Computed values

In2Al2NAs3 in Pmm2, +2% uniaxial strain along [001], other dimensions held / DFT (PBEsol) / D(E) averaged from about 0.2 eV below to about 0.2 eV above E<sub>F</sub>: 0.039 states/eV per atom / E<sub>strain</sub>: 2.428 meV/atom / uniaxial stress (+ tensile, − compressive): 1.851 GPa
AgNiPd<sub>6</sub> in P4/mmm, +1% uniaxial strain along [001] / DFT (PBEsol) / D(E) averaged from about 0.2 eV below to about 0.2 eV above E<sub>F</sub>: 1.536 states/eV per atom / spin polarization near the Fermi level: -40.22 % / max. atomic spin moment m<sub>s</sub>: 0.761 μB / element-resolved orbital moment for the most magnetic element: 0.096 μB / E<sub>strain</sub>: 0.460 meV/atom / uniaxial stress (+ tensile, − compressive): 1.072 GPa
Cu<sub>3</sub>In<sub>2</sub> in P-3m1 / SG4 / D(E) averaged from about 0.2 eV below to about 0.2 eV above E<sub>F</sub>: 0.245 states/eV per atom
Sn<sub>2</sub>YZn in P4/nmm, +3.6% uniaxial strain along [100], other dimensions held / r2SCAN meta-GGA / D(E) averaged from about 0.2 eV below to about 0.2 eV above E<sub>F</sub>: 0.384 states/eV per atom / E<sub>strain</sub>: 10.55 meV/atom / uniaxial stress (+ tensile, − compressive): 4.050 GPa
C<sub>2</sub>V<sub>5</sub>Zn in Immm / DFT (PBEsol) / D(E) averaged from about 0.2 eV below to about 0.2 eV above E<sub>F</sub>: 0.556 states/eV per atom / Hill shear modulus: 100.2 GPa / polycrystalline Young's modulus (Hill): 261.9 GPa / Poisson's ratio (Voigt–Reuss–Hill average): 0.307 / aggregate compressional wave velocity V<sub>P</sub>: 7.470 km s⁻¹ / shear sound speed (polycrystalline): 3.941 km s⁻¹
SSeTl<sub>4</sub> in C2/m / rVV10 / D(E) averaged from about 0.2 eV below to about 0.2 eV above E<sub>F</sub>: 0.063 states/eV per atom / Hill shear modulus: 9.74 GPa / polycrystalline Young's modulus (Hill): 25.59 GPa / Poisson's ratio (Voigt–Reuss–Hill average): 0.314 / aggregate compressional wave velocity V<sub>P</sub>: 2.124 km s⁻¹ / shear sound speed (polycrystalline): 1.106 km s⁻¹
CrTa<sub>8</sub> in I4/mmm / DFT (PBEsol) / D(E) averaged from about 0.2 eV below to about 0.2 eV above E<sub>F</sub>: 1.260 states/eV per atom / Hill shear modulus: 68.74 GPa / polycrystalline Young's modulus (Hill): 186.0 GPa / c<sub>11</sub>: 306.0 GPa / c<sub>12</sub>: 161.8 GPa / c<sub>13</sub>: 163.3 GPa
SnZr<sub>3</sub> in Cmcm / DFT (PBEsol) / D(E) averaged from about 0.2 eV below to about 0.2 eV above E<sub>F</sub>: 0.766 states/eV per atom
Al<sub>5</sub>CoIr<sub>4</sub> in P4/mmm / r2SCAN meta-GGA / D(E) averaged from about 0.2 eV below to about 0.2 eV above E<sub>F</sub>: 0.165 states/eV per atom / spin polarization near the Fermi level: 38.96 % / max. atomic spin moment m<sub>s</sub>: 0.771 μB
Er2NO in R-3m / DFT (PBEsol) (remark: not the ground state; doubtful: the run may have ended in a false, metastable or unconverged electronic or spin state) / D(E) averaged from about 0.2 eV below to about 0.2 eV above E<sub>F</sub>: 3.299 states/eV per atom / ⟨v<sub>F</sub>⟩: 0.401 10⁵ m/s / spin polarization near the Fermi level: -97.76 % / max. atomic spin moment m<sub>s</sub>: 2.558 μB
PdCu8 in I4/mmm / MVS (remark: doubtful: the k-mesh, or the interpolation on it, may be too coarse) / D(E) averaged from about 0.2 eV below to about 0.2 eV above E<sub>F</sub>: 0.280 states/eV per atom
AuRhTa in I4mm / DFT (PBEsol) / D(E) averaged from about 0.2 eV below to about 0.2 eV above E<sub>F</sub>: 0.592 states/eV per atom / ⟨v<sub>F</sub>⟩: 3.566 10⁵ m/s
Ni<sub>3</sub>Ti<sub>2</sub>V in R-3m, +2% uniaxial strain along [1-100], other dimensions held / vdW-DF2 / D(E) averaged from about 0.2 eV below to about 0.2 eV above E<sub>F</sub>: 1.449 states/eV per atom
GeNi<sub>2</sub>Si in P2<sub>1</sub>/m, +1% biaxial strain in the (001) plane / r2SCAN meta-GGA / D(E) averaged from about 0.2 eV below to about 0.2 eV above E<sub>F</sub>: 0.254 states/eV per atom / E<sub>strain</sub>: 2.178 meV/atom / mean biaxial stress (tension positive): 2.843 GPa
CdHg<sub>2</sub>Te<sub>3</sub> in I4/mmm / MS-PBEl / D(E) averaged from about 0.2 eV below to about 0.2 eV above E<sub>F</sub>: 0.504 states/eV per atom
BiLuY in P4/nmm / r2SCAN meta-GGA / D(E) averaged from about 0.2 eV below to about 0.2 eV above E<sub>F</sub>: 0.750 states/eV per atom
Ba2Zr2S5 in P4/mmm / DFT-LDA / D(E) averaged from about 0.2 eV below to about 0.2 eV above E<sub>F</sub>: 0.443 states/eV per atom / Hill shear modulus: 34.91 GPa / polycrystalline Young's modulus (Hill): 89.75 GPa / c<sub>11</sub>: 182.7 GPa / c<sub>12</sub>: 64.21 GPa / c<sub>13</sub>: 32.48 GPa
Pd<sub>5</sub>Re in Cmmm / DFT-LDA / D(E) averaged from about 0.2 eV below to about 0.2 eV above E<sub>F</sub>: 0.939 states/eV per atom
Cu<sub>2</sub>GeO<sub>6</sub>Sn in Pmm2, -0.5% biaxial strain in the (001) plane / r2SCAN+D3(BJ) / D(E) averaged from about 0.2 eV below to about 0.2 eV above E<sub>F</sub>: 0.458 states/eV per atom / E<sub>strain</sub>: 0.524 meV/atom / mean biaxial stress (tension positive): -1.024 GPa
Zr3Ru3Ge2Si in P-62m / r2SCAN+rVV10 / D(E) averaged from about 0.2 eV below to about 0.2 eV above E<sub>F</sub>: 0.413 states/eV per atom
GaY<sub>4</sub>Zn<sub>3</sub> in R-3m, +1.2% uniaxial strain along [1-100] / DFT-LDA / D(E) averaged from about 0.2 eV below to about 0.2 eV above E<sub>F</sub>: 0.966 states/eV per atom
Ga<sub>2</sub>InNi<sub>6</sub> in C2/m, on the lattice of Ni6Ga2Al / DFT (PBEsol) / D(E) averaged from about 0.2 eV below to about 0.2 eV above E<sub>F</sub>: 0.746 states/eV per atom
Cr<sub>2</sub>FeO<sub>6</sub>Sn in R3 / BEEF-vdW / D(E) averaged from about 0.2 eV below to about 0.2 eV above E<sub>F</sub>: 0.503 states/eV per atom / spin polarization near the Fermi level: 100 % / max. atomic spin moment m<sub>s</sub>: 3.559 μB
Cu<sub>2</sub>Nb in I4/mmm / MS2 / D(E) averaged from about 0.2 eV below to about 0.2 eV above E<sub>F</sub>: 0.729 states/eV per atom / ⟨v<sub>F</sub>⟩: 5.624 10⁵ m/s
CeCoGeH in P4/nmm, -2.4% biaxial strain in the (110) plane, other dimensions held / r2SCAN-L (remark: doubtful: the average over energy may be far from the value at the Fermi level itself, and can even change the other way) / D(E) averaged from about 0.2 eV below to about 0.2 eV above E<sub>F</sub>: 1.008 states/eV per atom
Al<sub>4</sub>CoCu<sub>2</sub> in C2/m, +3% biaxial strain in the (001) plane, other dimensions held / HSE06 hybrid DFT / D(E) averaged from about 0.2 eV below to about 0.2 eV above E<sub>F</sub>: 0.337 states/eV per atom
WVTe4 in Cmm2 / vdW-DF / D(E) averaged from about 0.2 eV below to about 0.2 eV above E<sub>F</sub>: 0.645 states/eV per atom
FeCoPdNi in P2/m, -0.5% biaxial strain in the (001) plane / WC / D(E) averaged from about 0.2 eV below to about 0.2 eV above E<sub>F</sub>: 0.896 states/eV per atom / ⟨v<sub>F</sub>⟩: 3.282 10⁵ m/s / spin polarization near the Fermi level: -67.78 % / max. atomic spin moment m<sub>s</sub>: 2.890 μB / E<sub>strain</sub>: 0.828 meV/atom / mean biaxial stress (tension positive): -2.450 GPa
Cu<sub>3</sub>Nb<sub>2</sub> in I4/mmm / DFT (PBEsol) / D(E) averaged from about 0.2 eV below to about 0.2 eV above E<sub>F</sub>: 0.667 states/eV per atom
SnSeTe in C2/m, on the lattice of PtSeTe / optB88-vdW / D(E) averaged from about 0.2 eV below to about 0.2 eV above E<sub>F</sub>: 0.370 states/eV per atom
LiNi<sub>5</sub>P in P4/mmm, +4.5% uniaxial strain along [110], other dimensions held / DFT (PBEsol) / D(E) averaged from about 0.2 eV below to about 0.2 eV above E<sub>F</sub>: 1.135 states/eV per atom / spin polarization near the Fermi level: -23.10 % / max. atomic spin moment m<sub>s</sub>: 0.173 μB / E<sub>strain</sub>: 17.54 meV/atom / uniaxial stress (+ tensile, − compressive): 10.68 GPa
CuTiV in Cmmm, on the lattice of HfTiCu / DFT (PBEsol) / D(E) averaged from about 0.2 eV below to about 0.2 eV above E<sub>F</sub>: 1.356 states/eV per atom / spin polarization near the Fermi level: 28.24 % / max. atomic spin moment m<sub>s</sub>: 0.895 μB